DFT results

Sc5NO5 in C2/m, no. 12, neutral V_{Sc} (site 1 of 3), 33-atom host supercell, chemical potentials taken from the elemental phases by vdW-DF (remark: doubtful: it includes the strain energy of another functional's geometry) → ΔEf 1.70 eV
CsIBr in Cm, no. 8 by PBEsol (remark: doubtful) → electron effective mass m* 0.58 m_0
lithium superoxide (LiO2) in P2_1/c, no. 14 by r2SCAN → theoretical widest gap in the density of states around EF 4.291 eV, theoretical E_LUMO − E_HOMO 0.558 eV
Al2PAs(1 0 0) surface in Pmn2_1, no. 31, d_slab = 9.8 Å by r2SCAN+rVV10 → ionization potential (IP) 5.88 eV
Y4Bi3PS4 in I-42m by r2SCAN+D3(BJ)-ATM → formation energy per atom -1.59 eV/atom
CaPdO3 in P6_322, no. 182 by PBEsol+DMFT → largest long-lived d-shell local moment in the paramagnetic state 0.000 μ_B, largest instantaneous d-shell magnetic moment 1.108 μ_B
diindium pentatelluride(II) in C2/c, no. 15 by rVV10 → formation energy per atom -0.19 eV/atom; vs experimental value: In2Te5 (phase not stated): formation enthalpy -45.8 kcal/mol (298 K)
PtAg2Cu4 in R3m, (11-20) surface, 4.1 Å film by r2SCAN → average nearest-neighbor distance 2.512 Å, slab thickness between the outermost nuclei 2.922 Å, minimum distance between any two atoms 2.323 Å
V7Co6, film, in (10-11) orientation,, roughly 8 angstroms thick by r2SCAN (remark: doubtful: the cells may be in different spin or electronic states, so their differences needn't come from the stated change) → density of states N(E) averaged over approximately EF ± 0.2 eV 1.382 states/eV per atom
double perovskite LiLa2SbO6, neutral H_{i}, 40-atom host supercell, chemical potentials taken from the elemental phases by r2SCAN → ΔEf 2.28 eV
Pt7Sn3(1 0 0) surface in C2/m, no. 12, d_slab = 7.6 Å by HSE06 (remark: doubtful: it includes the strain energy of another functional's geometry) → surface formation energy 1.10 J/m²
EuGaGe in P6_3/mmc, no. 194, neutral V_{Ga}, supercell of 36 atoms by PBEsol → spin polarization near EF 87.70 %, total spin moment ms of the cell 82.89 μ_B, maximum local spin moment 6.764 μ_B